Simulation summary

HSE predicts that an O vacancy near the interface of amorphous La2O3 on amorphous SiO2 (4.9 Å into the amorphous La2O3 from interface 1, at a site bonded to 4 La) (remark: one site in one model; the glass itself may hold the carrier; includes a wider rearrangement of the stack; not converged with the cell's size; a lower structure may be missing; this method missed its lab check) has a transition level above valence band of amorphous La2O3 (+2/+1) of 3.75 eV, a transition level below conduction band of amorphous La2O3 (+2/+1) of 0.98 eV, a transition level above valence band of amorphous SiO2 (+2/+1) of 5.89 eV and a transition level below conduction band of amorphous SiO2 (+2/+1) of 1.59 eV.